- C40 tungsten disilicide, neutral interstitial F atom (F_i), supercell of 27 atoms, under tungsten-rich conditions: PBEsol (remark: doubtful: the cell isn't fully relaxed) E_f 2.66 eV
- Na2HgSn (F-43m, #216), neutral vacancy on the Sn sublattice (V_Sn), 32-atom supercell, referenced to the pure elements: revPBE+D3(BJ) (remark: doubtful: it includes the strain energy of another functional's geometry) E_f 1.00 eV
- YCu4Al8 (Immm, #71), neutral vacancy on the Al sublattice (V_Al) (10-fold site), 26-atom supercell, referenced to the pure elements: PBEsol E_f 0.72 eV
- Sn3SeTe2 (P-3m1, #164), neutral Te interstitial (Te_i), 24-atom supercell, referenced to the pure elements: PET-MAD-S 1.6 (machine-learned potential) E_f 2.25 eV
- silicon (Si) (I41/amd, #141), neutral interstitial F atom (F_i), in-plane strain: -0.8% biaxial, plane: (001), cell size: 32 atoms, μi = μi(pure element): r2SCAN (remark: doubtful: it includes the strain energy of another functional's geometry) E_f -1.32 eV
- cristobalite-type boron phosphate, neutral B interstitial (B_i), 30-atom supercell, referenced to the pure elements: MACE-MPA-0 (machine-learned potential) E_f 3.74 eV
- ScTi3N4 (Pm-3m), neutral Ti vacancy, 32-atom cell, from the pure elements: PET-MAD-S 1.6 (machine-learned potential) E_f 3.89 eV
- WMoS3Se (Cm, #8), neutral vacancy on the Mo sublattice (V_Mo), 36-atom supercell, referenced to the pure elements: MACE-MPA-0+D3(BJ) (machine-learned potential) E_f 4.44 eV
- TaNb2Al9 (Immm, #71), neutral vacancy on the Al sublattice (V_Al) (site 4 of 4), 36-atom supercell, referenced to the pure elements: vdW-DF-cx (remark: doubtful: it includes the strain energy of another functional's geometry) E_f 2.33 eV
- Hf3CN2 (P-3m1, #164), neutral vacancy on the N sublattice (V_N), 24-atom supercell, referenced to the pure elements: optB88-vdW (remark: doubtful: it includes the strain energy of another functional's geometry) E_f 4.02 eV
- Cd6SSe5 (P3m1, #156), neutral vacancy on the Cd sublattice (V_Cd) (site 5 of 6), 36-atom supercell, referenced to the pure elements: PET-OMat-S+D3(BJ) (machine-learned potential) E_f 3.13 eV
- SnGe3SSe3 (R3m, #160), neutral vacancy on the Se sublattice (V_Se) (site 2 of 3), 32-atom supercell, referenced to the pure elements: PBEsol (remark: doubtful: it includes the strain energy of another functional's geometry) E_f 2.43 eV
- MgSnSb2 (R3m, #160), neutral interstitial Cu atom (Cu_i), 28-atom supercell, referenced to the pure elements: r2SCAN+rVV10 (remark: doubtful: it includes the strain energy of another functional's geometry) E_f 0.24 eV
- alpha-cristobalite silica (P41212, #92), neutral O interstitial (O_i), supercell of 24 atoms, under oxygen-rich conditions: SevenNet-l3i5 (machine-learned potential) E_f 2.08 eV
- Sn2PbSeTe2 (P3m1, #156), neutral Pb-on-Sn antisite (Pb_Sn) (next to 6 Te), 24-atom supercell, referenced to the pure elements: PBEsol E_f -0.12 eV
- Hf2CN (R-3m), neutral Hf vacancy, 28-atom cell, from the pure elements: PBEsol E_f 5.57 eV